CrPS3Te (space group C2/m); LDA (remark: doubtful); hole mass (harmonic mean over directions): 0.949 m_e
GeTaW (10-10) (space group P-62m), 6.1 Å thin film; r2SCAN; density of states within about 0.2 eV of the Fermi level: 0.630 states/eV per atom
LaMn4Al8 (space group I4/mmm), neutral Al-on-Mn antisite, 26-atom cell, from the pure elements; HSE06 (remark: not the ground state; doubtful: it includes the strain energy of another functional's geometry); formation energy: 0.11 eV
Al2In3N8Sc3 (space group C2); HLE17; calculated widest gap near the Fermi level: 2.187 eV; calculated gap between filled and empty levels: 2.187 eV
bixbyite In2O3 (space group Ia-3), Ca substituting for In (site 1 of 2), 1 in 16; HSE06 (remark: doubtful: it includes the strain energy of another functional's geometry); substitution energy: 0.01 eV
BaRhCu2 (space group R-3m), (11-20) surface, 6.4 Å film; rev-vdW-DF2 (remark: doubtful: it includes the strain energy of another functional's geometry); surface energy: 1.18 J/m2
AsPd3Se (space group C2/m); PET-OMAD-S (machine-learned potential); bulk modulus: 100 GPa
Mg14MnY (space group P-6m2), neutral Mn antisite on the Mg site (next to 12 Mg), 32-atom supercell; PBEsol+SOC; density of states within about 0.4 eV of the Fermi level: 0.609 states/eV per atom; net spin moment of the cell: 12.04 μB; largest spin moment on one atom: 3.815 μB; largest orbital moment on one atom, in size: 0.025 μB
In15V (space group Fmm2), middle pair; PBEsol (remark: doubtful: the cell, or its vacuum, may be too small for this result); interaction energy of the pair (negative for attraction): -0.293 eV
HfSTe (space group P2_1/m), N-for-S substitution, 1 in every 8 substituted; r²SCAN+D3(BJ)-ATM; calculated gap between filled and empty levels: 0.000 eV
AlHfPt5 (space group P4/mmm); TASK; density of states within about 0.4 eV of the Fermi level: 0.298 states/eV per atom
Cu2V (space group Immm); r2SCAN; density of states within about 0.4 eV of the Fermi level: 0.769 states/eV per atom
rhombohedral lanthanum aluminate, In-for-Al substitution, 1 in every 8 substituted; LDA (remark: doubtful: it includes the strain energy of another functional's geometry); substitution energy: 5.61 eV
Mg3RuPd2In2Ge (space group Amm2); rSCAN; density of states within about 0.4 eV of the Fermi level: 0.366 states/eV per atom
CrCoAl5 (space group P4/mmm), neutral Cr-on-Co antisite, 28-atom cell, from the pure elements; PET-OMat-S (machine-learned potential); formation energy: 2.04 eV
Ag2ScZn (110) (space group P4mm), 9.4 Å thin film; PBEsol; work function: 3.98 eV